Calculated properties

AlAs6BGa4 (P3m1) by GFN1-xTB (tight binding) => volume per atom 21.8 Å^3/atom
CaNi3Al2 intermetallic (P6/mmm) by DFT-r2SCAN => lattice parameter along the a axis 5.249 Å, cell parameter along the c axis 3.743 Å, D_calc 5.022 g/cm^3, nearest-neighbor distance averaged over all atoms 2.512 Å
BeS4TeZn4 (R3m), under uniaxial strain of -1.2% in the [11-20] direction by DFT-r2SCAN => strain energy E_s 0.846 meV atom⁻¹, σ (uniaxial, tension positive) -1.128 GPa
TiCu intermetallic (P2_1/m), fixed TiPt cell by v2-sregTM => electronic density of states near the Fermi level (within about 0.2 eV) 0.838 states/eV per atom, mean Fermi speed 2.848 10⁵ m/s, electron spin polarization in an energy window around E_F 20.34 %, maximum local spin moment 0.607 Bohr magnetons
zirconium arsenide (Zr2As) (I4/mmm), P = 8 GPa by DFT-r2SCAN => volume per atom 18.7 Å^3/atom
cobalt silicide (CoSi2) (I4/mcm), P = 6 GPa by DFT-r2SCAN => dilatation ΔV/V -2.857 %
iridium tungsten oxide (IrWO5) (Amm2) by DFT-PBEsol => ΔH_f -1.44 eV/atom
Ta2CrCo intermetallic (Fm-3m), fixed Ta2CrRu cell by LAK => net magnetic moment μ 0.27 μB/atom
lanthanum yttrium silver telluride (LaYAg2Te4) (P2_1) by N12 => directionally averaged hole effective mass (harmonic mean) 0.467 m0, mixing energy relative to YAgTe2 and LaAgTe2 in the P212121 structure 4.711 meV atom⁻¹
Ge5N8Sn (F-43m) by DFT-PBEsol => ΔH_f -0.05 eV/atom
Li2ThSnSe4 (P2/m), -2% biaxial strain in the (001) plane by DFT-PBEsol => volume per atom 23.3 Å^3/atom
RbSTeY (R3m) by HISS => single-crystal elastic constant C13 20.87 GPa, single-crystal elastic constant C33 66.31 GPa, single-crystal elastic constant C44 22.65 GPa, VRH Poisson's ratio 0.242, v_L (polycrystal) 3.985 km/s, v_t (polycrystal) 2.325 km/s
BaCu2SiSe2Te2 (C2) by DFT-PBEsol => lowest ω_opt(Γ) (< 0 if imaginary) 37.10 1/cm
beryllium copper aluminum sulfide (Be2CuAlS4) (I-42m) by PET-MAD-S 1.6 (machine-learned potential) (remark: without LO-TO splitting) => highest-frequency Γ mode without LO–TO splitting 566 1/cm
MgZrIrAl intermetallic (F-43m) by r²SCAN+rVV10 => CBM effective mass 1.26 m0
LiScNiSi (F-43m), +1.2% biaxial strain in the (001) plane by DFT-HSE06 => calculated energy band gap 0.89 eV